First-principles data

m-ZrO₂, Ti interstitial by G0W0 from r2SCAN + r2SCAN relaxation energies (remark: a lower state may be missing; less sure for a partly filled d or f shell; a charge may not be stable; the host's gap may be too narrow; not converged with the cell's size; not checked against measurements) -> charge-state transition level (+/0) referenced to the VBM 4.54 eV, charge-state transition level (0/-) referenced to the VBM 4.75 eV, charge-state transition level (-/2-) referenced to the VBM 5.15 eV
Al₇GaN₈ (Cm, monoclinic), W incorporated on the Al sublattice, ordered-alloy cell, site 4b, N coordination number 4, mean interatomic distance to these N atoms 1.89 Å by r2SCAN with HSE06 band edges (remark: spin-orbit coupling matters here, and is left out; less sure for a partly filled d or f shell; an unsure finite-size correction; the host's gap may be too narrow) -> charge-state transition level (3+/2+) referenced to the VBM 1.70 eV, charge-state transition level (3+/2+) under the CBM 3.53 eV
monoclinic HfO2 (P21/c), interstitial Hf, net spin 1 μB at charge +1 and 0 μB at charge 0, in a metastable form at charge 0 by r²SCAN (remark: this method missed its lab check) -> charge-state transition level (+/0) referenced to the VBM 3.91 eV, charge-state transition level (+/0) under the CBM 0.68 eV
TiZrPb₂O₆ (R3m, rhombohedral), N interstitial by HSE (remark: a lower state may be missing; the host's gap is unsure; this method missed its lab check) -> charge-state transition level (3+/0) referenced to the VBM 1.58 eV, charge-state transition level (3+/0) under the CBM 2.35 eV, charge-state transition level (0/-) referenced to the VBM 1.73 eV, charge-state transition level (0/-) under the CBM 2.19 eV
Si₂ON₂ (Cmc2₁, orthorhombic), H incorporated on the N sublattice by r2SCAN with HSE06 band edges (remark: the host's gap may be too narrow; the carriers probably lie mostly on the host's atoms) -> charge-state transition level (2+/0) referenced to the VBM 2.00 eV, charge-state transition level (2+/0) under the CBM 4.61 eV, charge-state transition level (0/2-) referenced to the VBM 5.01 eV, charge-state transition level (0/2-) under the CBM 1.60 eV
interstitial Ru in a-SiN:H with 20 at.% H, ground-state site in each structural model, averaged over models by PBEsol on r2SCAN geometries (remark: not checked against measurements; the glass is a bond-switching model; charge or spin leaves the guest in some cells; an electronic state is unsure; the guest binds to a flaw of the glass in some cells; inside a band) -> charge-state transition level (4+/3+) referenced to the VBM -1.08 eV, charge-state transition level (3+/2+) referenced to the VBM -0.58 eV
intralayer interstitial S_i in unsupported monolayer TiS₃ by rev-vdW-DF2 (remark: the same atoms are lower as another defect; such values missed their lab check) -> charge-state transition level (2+/+) referenced to the VBM -0.57 eV, charge-state transition level (2+/+) under the CBM 0.87 eV, absolute (+2/+1) transition level (vacuum level = 0) -6.15 eV
α-Al₂O₃, Er incorporated on the Al sublattice by HSE (remark: the host's gap may be too narrow; 4f levels left out) -> charge-state transition level (+/0) referenced to the VBM 0.38 eV, charge-state transition level (+/0) under the CBM 7.73 eV
complex of Ti_Mo and a nearby H adatom in unsupported monolayer 2H-MoS₂ by rev-vdW-DF2 (remark: the same atoms are lower as another defect; such values missed their lab check) -> charge-state transition level (+/0) referenced to the VBM -0.19 eV, charge-state transition level (+/0) under the CBM 1.92 eV, absolute (+1/0) transition level (vacuum level = 0) -6.35 eV, charge-state transition level (0/-) referenced to the VBM 0.68 eV, charge-state transition level (0/-) under the CBM 1.05 eV, absolute (0/-1) transition level (vacuum level = 0) -5.48 eV
hexagonal GaN, Ir interstitial, M_tot = 1 μ_B at q = 0, M_tot = 0 μ_B at q = -1 by HISS (remark: this method missed its lab check) -> charge-state transition level (0/-) referenced to the VBM 3.09 eV, charge-state transition level (0/-) under the CBM 0.96 eV
2H-WS2 (P63/mmc), Er on W's site by G0W0 from r2SCAN + r2SCAN+rVV10 relaxation energies (remark: the carriers may be the host's own; a doubtful quasiparticle; not converged with the cell's size; not checked against measurements; 4f levels left out) -> charge-state transition level (0/-) referenced to the VBM 0.18 eV
N on O's site in amorphous In-Ga oxide (In:Ga = 2:1), at an O site originally bonded to Ga at 1.92 Å, Ga at 1.94 Å, In at 2.06 Å by r²SCAN (remark: a learned potential made the glass; not checked against measurements, and a related check on crystals missed; one site in one model; in a larger cell the conduction band may take its electrons) -> charge-state transition level (+/-) referenced to the VBM 1.54 eV
Al₅Y₃O₁₂ garnet, C incorporated on the Y sublattice by G0W0 from r2SCAN + r2SCAN relaxation energies (remark: an unsure finite-size correction; the carriers may be the host's own; a charge may not be stable; the host's gap may be too narrow; not converged with the cell's size; not checked against measurements) -> charge-state transition level (2-/3-) referenced to the VBM 6.54 eV
4H-SiC (P63mc), Re on C's site, on the 2a site with 4 Si neighbours at a mean 1.89 Å by r2SCAN with HSE06 band edges (remark: spin-orbit coupling matters here, and is left out; less sure for a partly filled d or f shell; a charge may not be stable; the host's gap may be too narrow) -> charge-state transition level (2+/+) referenced to the VBM 0.90 eV, charge-state transition level (2+/+) under the CBM 2.24 eV
Mo_i in amorphous HfSiO₄, ground-state site in each structural model, averaged over models by HSE06 on r2SCAN geometries (remark: not checked against measurements; a learned potential made the glass) -> charge-state transition level (4+/3+) referenced to the VBM 1.57 eV, charge-state transition level (3+/2+) referenced to the VBM 2.85 eV, charge-state transition level (2+/+) referenced to the VBM 3.97 eV
diamond cubic Si (Fd-3m, cubic), Al interstitial by r2SCAN with HSE06 band edges (remark: a charge may not be stable; a lower state may be missing) -> charge-state transition level (2+/+) referenced to the VBM 0.24 eV, charge-state transition level (2+/+) under the CBM 0.90 eV; vs experimental value: Si (Fd-3m): defect level above the valence band 0.17 eV (for Al, interstitial Al, tetrahedral site, double donor (+/++), approximate, DLTS and EPR), defect level above the valence band 0.17 eV (for Al, interstitial Al, double donor, second donor level (+/++))
C_Sn in free-standing monolayer 1T-SnS₂ by rev-vdW-DF2 (remark: such values missed their lab check) -> charge-state transition level (2+/0) referenced to the VBM 0.28 eV, charge-state transition level (2+/0) under the CBM 1.20 eV, absolute (+2/0) transition level (vacuum level = 0) -6.66 eV
O-site N dopant in amorphous InGaZnO (In/Ga/Zn = 2/3/1), site: O, original neighbors: Ga 1.88 Å, Ga 2.02 Å, Zn 2.12 Å, In 2.22 Å by HSE (remark: a learned potential made the glass; not checked against measurements, and a related check on crystals missed; one site in one model) -> charge-state transition level (+/-) referenced to the VBM 1.40 eV
intralayer interstitial Te_i in unsupported monolayer GaTe by r2SCAN+rVV10 (remark: the same atoms are lower as another defect; such values missed their lab check) -> charge-state transition level (+/0) referenced to the VBM -0.15 eV, charge-state transition level (+/0) under the CBM 2.00 eV, absolute (+1/0) transition level (vacuum level = 0) -5.69 eV, charge-state transition level (0/2-) referenced to the VBM 2.05 eV, charge-state transition level (0/2-) under the CBM -0.20 eV, absolute (0/-2) transition level (vacuum level = 0) -3.49 eV
zircon-type HfSiO₄, Si vacancy defect, M_tot = 2 μ_B at q = -2, M_tot = 1 μ_B at q = -3 by DD-r2SCAN (remark: one charge is never the lowest (negative U); the spin is unsure) -> charge-state transition level (2-/3-) referenced to the VBM 3.61 eV, charge-state transition level (2-/3-) under the CBM 4.97 eV
vacancy of In beside a vacancy of Se in free-standing monolayer InSe by r2SCAN+rVV10 (remark: such values missed their lab check) -> charge-state transition level (2+/+) referenced to the VBM -0.79 eV, charge-state transition level (2+/+) under the CBM 2.86 eV, absolute (+2/+1) transition level (vacuum level = 0) -7.06 eV, charge-state transition level (+/0) referenced to the VBM 0.80 eV, charge-state transition level (+/0) under the CBM 1.28 eV, absolute (+1/0) transition level (vacuum level = 0) -5.47 eV
ZrHfO₄ (P-1, triclinic), La incorporated on the Zr sublattice, ordered phase of the alloy by DD-RSH-CAM (remark: less sure for a partly filled d or f shell; this method missed its lab check) -> charge-state transition level (+/-) referenced to the VBM 1.59 eV, charge-state transition level (+/-) under the CBM 4.93 eV
F_Te in free-standing monolayer 2H-MoTe₂ by HSE (remark: such values missed their lab check) -> charge-state transition level (+/0) referenced to the VBM 0.64 eV, charge-state transition level (+/0) under the CBM 0.93 eV, absolute (+1/0) transition level (vacuum level = 0) -4.57 eV, charge-state transition level (0/-) referenced to the VBM 1.43 eV, charge-state transition level (0/-) under the CBM 0.14 eV, absolute (0/-1) transition level (vacuum level = 0) -3.79 eV
B-Nb₂O₅, Mg incorporated on the Nb sublattice by r2SCAN with HSE06 band edges (remark: the host's gap is unsure; the carriers probably lie mostly on the host's atoms) -> charge-state transition level (-/3-) referenced to the VBM 1.29 eV, charge-state transition level (-/3-) under the CBM 2.77 eV
CuAu-ordered AlGaAs₂, C incorporated on the As sublattice, ordered phase of the alloy by DD-RSH-CAM + a hydrogenic model with r2SCAN's band mass (remark: this method missed its lab check) -> charge-state transition level (0/-) referenced to the VBM 0.04 eV, charge-state transition level (0/-) under the CBM 1.99 eV
P on Se's site in free-standing monolayer GeSe (puckered) by dielectric-dependent range-separated hybrid r2SCAN (remark: depends on the cell's size; such values missed their lab check) -> charge-state transition level (+/0) referenced to the VBM 0.24 eV, charge-state transition level (+/0) under the CBM 2.42 eV, absolute (+1/0) transition level (vacuum level = 0) -5.28 eV
Sc adatom on free-standing monolayer h-BN by HSE (remark: the electrons may not be bound; such values missed their lab check) -> charge-state transition level (0/-) referenced to the VBM 5.49 eV, absolute (0/-1) transition level (vacuum level = 0) -1.08 eV
Co_i in amorphous CaMgSi₂O₆, ground-state site in each structural model, averaged over models by HSE06 on r2SCAN geometries (remark: not checked against measurements; a learned potential made the glass) -> charge-state transition level (3+/2+) referenced to the VBM 0.88 eV, charge-state transition level (2+/+) referenced to the VBM 3.98 eV, charge-state transition level (+/0) referenced to the VBM 4.29 eV, charge-state transition level (0/-) referenced to the VBM 4.93 eV
wurtzite AlN (P63mc), Ge on Al's site, net spin 0 μB at charge +1 and 1 μB at charge 0 by r²SCAN (remark: one charge is never the lowest (negative U); this method missed its lab check) -> charge-state transition level (+/0) referenced to the VBM 4.56 eV, charge-state transition level (+/0) under the CBM 0.35 eV
interstitial O in amorphous In-Ga-Zn oxide (In:Ga:Zn = 5:1:3), mean over sites by HSE (remark: a learned potential made the glass; not checked against measurements, and a related check on crystals missed) -> charge-state transition level (0/2-) referenced to the VBM 1.41 eV
Cu2O (Pn-3m), Zn on Cu's site, in its lowest form at each charge by HSE (remark: one charge would lose its carrier to a band; not checked against measurements) -> charge-state transition level (0/-) referenced to the VBM 2.00 eV, ∂(ε(0/-1) − E_VBM)/∂P 7 meV/GPa, pressure coefficient of the energy separation from the (0/-1) level up to the CBM 17 meV/GPa
β-Si₃N₄, Ir incorporated on the Si sublattice by r2SCAN with HSE06 band edges (remark: spin-orbit coupling matters here, and is left out; less sure for a partly filled d or f shell; an unsure finite-size correction; the carriers may be the host's own; a charge may not be stable; the host's gap may be too narrow) -> charge-state transition level (4-/5-) referenced to the VBM 5.34 eV, charge-state transition level (4-/5-) under the CBM 0.43 eV